Computed values

compound	symmetry	case	functional	remark	result
Ag₄In₅	C2/m	Pb_In (10-fold site), 1 in every 15 substituted	SCAN+rVV10	-	density of states within about 0.4 eV of the Fermi energy 0.304 states/eV per atom
Y₄PdCu₂Zn	R-3m	(11-20)-oriented surface, 7.3 Å thick film	HSE06	-	density of states within about 0.2 eV of the Fermi energy 0.709 states/eV per atom
Zr3VC2	P63/mmc	neutral Zr interstitial, 36-atom cell, from the pure elements	HSE06	not the ground state; doubtful: it includes the strain energy of another functional's geometry	ΔE_f -1.45 eV
Ga₄Al₄AsSb₇	P1	Vac_Al⁰ (site 3 of 4), 32-atom supercell, referenced to the pure elements	LDA	doubtful: it includes the strain energy of another functional's geometry	ΔE_f 2.48 eV
RuFeRhGa	F-43m	(110)-oriented surface, 4.2 Å thick film	HSE06	doubtful	E_vac − E_F 4.57 eV
V₂WSi₆	C222	-	PBEsol+DMFT	-	largest long-lived d-shell local moment in the paramagnetic state 0.231 μ_B; largest instantaneous d-shell magnetic moment 1.828 μ_B; quasiparticle mass enhancement factor m*/m_b 1.190
HfTiPt₂Se₈	C2	-	r2SCAN+D3(BJ)	-	calculated E_g^dir 0.811 eV
BaAg₂	P6/mmm	(11-20)-oriented surface, 14.4 Å thick film	PBEsol	-	E_surf 0.70 J m⁻²
La₄SbAs₂Te	P2/m	-	HSE06	-	density of states within about 0.4 eV of the Fermi energy 0.256 states/eV per atom
Ca₃MgO₄	Cmmm	-	MACE-MPA-0 (machine-learned potential)	-	G_H 74.39 GPa; VRH-averaged elastic modulus E 182.4 GPa; ν_VRH 0.226; polycrystalline longitudinal elastic wave velocity v_l 7.961 km/s; transverse acoustic velocity v_T in polycrystalline form 4.738 km/s; θ_D^el 663.1 K
Y5NiSe4	I4/m	(001) surface, 11.4 Å film	HSE06	doubtful: the average over energy may be far from the value at the Fermi level itself, and can even change the other way	density of states within about 0.2 eV of the Fermi energy 0.596 states/eV per atom
FeRh₂Al₃	P4/mmm	(101)-oriented surface, 8.3 Å thick film	WC	doubtful: it includes the strain energy of another functional's geometry	E_surf 2.84 J m⁻²